Calculated properties

Q: What does r²SCAN+rVV10 give for an I atom (bonded to 3 W of the surface; one of 4 alike) of reacted SiI4 (split into Si (on W) and 4 × I (on W)) on pristine tungsten (110) substrate (coverage 0.88 per nm²) (remark: other products may be lower)?
A: The shortest bond length I-W (to the surface) is 2.81 Å, the longest bond length I-W (to the surface) is 2.95 Å and the height above the adsorbate-free surface's top heavy atom is 2.3 Å.